Calculated properties

## Al6Au2Pd (Immm, #71)
r2SCAN results
optical reflectivity R at 450 nm: 22 %
optical reflectivity R at 550 nm: 68 %
optical reflectivity R at 633 nm: 88 %
optical reflectivity R at 650 nm: 89 %

## Ti3P-type Nb3Si
r2SCAN results
optical reflectivity R at 450 nm: 54 %
optical reflectivity R at 550 nm: 56 %
optical reflectivity R at 633 nm: 58 %
optical reflectivity R at 650 nm: 58 %

## Rh6LaSiSb3 (P-6m2, #187)
r2SCAN results
optical reflectivity R at 450 nm: 52 %
optical reflectivity R at 550 nm: 54 %
optical reflectivity R at 633 nm: 51 %
optical reflectivity R at 650 nm: 51 %

## PtPd3Si2 (Pmc21, #26)
r2SCAN results
optical reflectivity R at 450 nm: 50 %
optical reflectivity R at 550 nm: 57 %
optical reflectivity R at 633 nm: 54 %
optical reflectivity R at 650 nm: 54 %

## LaNiPdAl (P63mc)
r2SCAN results
optical reflectivity R at 450 nm: 51 %
optical reflectivity R at 550 nm: 58 %
optical reflectivity R at 633 nm: 51 %
optical reflectivity R at 650 nm: 50 %

## Ir2Y7Te2 (Imm2, #44)
r2SCAN results
optical reflectivity R at 450 nm: 36 %
optical reflectivity R at 550 nm: 37 %
optical reflectivity R at 633 nm: 44 %
optical reflectivity R at 650 nm: 45 %

## Al7Cu2Y3 (R-3m, #166)
r2SCAN results
optical reflectivity R at 450 nm: 59 %
optical reflectivity R at 550 nm: 59 %
optical reflectivity R at 633 nm: 59 %
optical reflectivity R at 650 nm: 59 %

## AlNi2Ti5Zr2 (P4/mbm, #127)
r2SCAN results
optical reflectivity R at 450 nm: 54 %
optical reflectivity R at 550 nm: 58 %
optical reflectivity R at 633 nm: 59 %
optical reflectivity R at 650 nm: 59 %

## Cr3Se4 (P-3m1, #164)
r2SCAN+rVV10 results
optical reflectivity R at 450 nm: 32 %
optical reflectivity R at 550 nm: 28 %
optical reflectivity R at 633 nm: 29 %
optical reflectivity R at 650 nm: 31 %

## NiNbZrSi2 (C2/m, #12)
r2SCAN results
optical reflectivity R at 450 nm: 44 %
optical reflectivity R at 550 nm: 49 %
optical reflectivity R at 633 nm: 49 %
optical reflectivity R at 650 nm: 49 %

## PdLiH (P4/mmm, #123)
r2SCAN results
optical reflectivity R at 450 nm: 45 %
optical reflectivity R at 550 nm: 37 %
optical reflectivity R at 633 nm: 28 %
optical reflectivity R at 650 nm: 26 %

## Zn3AuPdNiZr3 (P-6, #174)
r2SCAN results
optical reflectivity R at 450 nm: 54 %
optical reflectivity R at 550 nm: 57 %
optical reflectivity R at 633 nm: 61 %
optical reflectivity R at 650 nm: 61 %

## Zn4MgY3 (R-3m, #166)
r2SCAN results
optical reflectivity R at 450 nm: 53 %
optical reflectivity R at 550 nm: 52 %
optical reflectivity R at 633 nm: 54 %
optical reflectivity R at 650 nm: 53 %

## Pd2SrGe (P63/mmc, #194)
r2SCAN results
optical reflectivity R at 450 nm: 42 %
optical reflectivity R at 550 nm: 47 %
optical reflectivity R at 633 nm: 60 %
optical reflectivity R at 650 nm: 66 %

## YPd12B4 (Im-3)
r2SCAN results
optical reflectivity R at 450 nm: 37 %
optical reflectivity R at 550 nm: 53 %
optical reflectivity R at 633 nm: 60 %
optical reflectivity R at 650 nm: 59 %

## Ir2PtB2 (I4/mmm)
r2SCAN results
optical reflectivity R at 450 nm: 53 %
optical reflectivity R at 550 nm: 63 %
optical reflectivity R at 633 nm: 68 %
optical reflectivity R at 650 nm: 69 %